First-principles data

A Bi atom occupying a Ta lattice site in hexagonal Ta2Nb2MoP5 (P-6m2) (1/6 substitution) was studied in r2SCAN-L, where its average DOS within approximately ±0.4 eV of the Fermi level equals 0.371 states/eV per atom.
Within rev-vdW-DF2, Pt2Ge (P31m) is found to have an average DOS within approximately ±0.4 eV of the Fermi level of 0.222 states/eV per atom.
A Hg atom occupying an Al lattice site in D03 Cu3Al (1/8 substitution) was studied in HSE06, where its average DOS within approximately ±0.4 eV of the Fermi level equals 0.218 states/eV per atom.
tetragonal Sr2Pt4NiSi3 (P-4m2) was studied in HSE06, where its average DOS within approximately ±0.4 eV of the Fermi level equals 0.476 states/eV per atom.
Within LDA, neutral antisite Zr on the Nb sublattice (site 1 of 2) in hexagonal ZrNb3N4 (P-6m2) (32-site supercell) is found to have an average DOS within approximately ±0.4 eV of the Fermi level of 0.282 states/eV per atom.
B substituting for O (next to 1 Al and 2 W) in WAlO4 (Cmmm) (12.5% B) was studied in r2SCAN+SOC, where its average DOS within approximately ±0.4 eV of the Fermi level equals 0.271 states/eV per atom.
A Mn atom occupying an As lattice site in luzonite Cu3AsS4 (1/5 substitution) was studied in PBEsol, where its average DOS within approximately ±0.4 eV of the Fermi level equals 0.296 states/eV per atom, its spin polarization around the Fermi energy equals 13.07 %, its total magnetization of the cell equals 1.992 μB and its highest spin magnetic moment among all atomic sites equals 2.097 μB.
A La atom occupying a Ba lattice site in monoclinic Ba2Mg6In (C2/m) (1/8 substitution) was studied in HSE06, where its average DOS within approximately ±0.4 eV of the Fermi level equals 0.516 states/eV per atom.
A neutral Pt vacancy (next to 6 Ag and 6 Pt) in monoclinic Pt7Ag5 (C2/m) (36-site supercell) was studied in AM05, where its average DOS within approximately ±0.4 eV of the Fermi level equals 0.735 states/eV per atom.
Within PBEsol, hexagonal SrRh6Sb3As (P-6m2) is found to have an average DOS within approximately ±0.4 eV of the Fermi level of 0.466 states/eV per atom.
trigonal TiTa2Ru6Al3 (P-3m1) was studied in HSE06, where its average DOS within approximately ±0.4 eV of the Fermi level equals 0.368 states/eV per atom.
Within r2SCAN+SOC, a neutral Mo vacancy (site 1 of 2) in monoclinic TaWMo2N4 (C2) (24-site supercell) is found to have an average DOS within approximately ±0.4 eV of the Fermi level of 0.325 states/eV per atom.
A Cu atom occupying a Rh lattice site in L12 NbRh3 (16.7% Cu doping) was studied in PBEsol, where its average DOS within approximately ±0.4 eV of the Fermi level equals 0.553 states/eV per atom.
Within TM, tetragonal SrMg2InSn (I4mm) is found to have an average DOS within approximately ±0.4 eV of the Fermi level of 0.297 states/eV per atom.
A La atom occupying a Sr lattice site (14-fold site) in hexagonal Sr5Bi3 (P63/mcm) (1/20 substitution) was studied in HSE06 (remark: doubtful: a missing or small moment may come from starting with too little spin, or none), where its average DOS within approximately ±0.4 eV of the Fermi level equals 0.253 states/eV per atom.
CsCl-type ScZn was studied in LDA, where its average DOS within approximately ±0.4 eV of the Fermi level equals 0.908 states/eV per atom.
Within vdW-DF2, a Bi atom occupying a Sn lattice site in cubic Ti3Sn (Pm-3m) (1/8 substitution) is found to have an average DOS within approximately ±0.4 eV of the Fermi level of 1.633 states/eV per atom.
Within TM, a vanadium atom occupying a Zr lattice site in AlB2-type ZrB2 (P6/mmm) (1/8 substitution) is found to have an average DOS within approximately ±0.4 eV of the Fermi level of 0.178 states/eV per atom.
Within PBEsol, Al substituting for Mg (13-fold site) in Mg5Pd2Cu (Pbam) (1 in 20) is found to have an average DOS within approximately ±0.4 eV of the Fermi level of 0.338 states/eV per atom.
tetragonal Nb2MoSi2 (P4/mbm) was studied in LDA, where its average DOS within approximately ±0.4 eV of the Fermi level equals 0.647 states/eV per atom.
Within SOGGA, a Ga atom occupying a Si lattice site (3-fold site) in orthorhombic ZrPtSi2 (Cmcm) (1/36 substitution) is found to have an average DOS within approximately ±0.4 eV of the Fermi level of 0.260 states/eV per atom.
Within AM05, a Se atom occupying an As lattice site in cubic Ag3AsO4 (P-43n) (1/4 substitution) is found to have an average DOS within approximately ±0.4 eV of the Fermi level of 0.051 states/eV per atom.
Within HSE12, hexagonal IrB (P-6m2) is found to have an average DOS within approximately ±0.4 eV of the Fermi level of 0.229 states/eV per atom.
Pb substituting for Sb in Sr2Pd4P3Sb (P-4m2) (1 in 4) was studied in r2SCAN, where its average DOS within approximately ±0.4 eV of the Fermi level equals 0.479 states/eV per atom.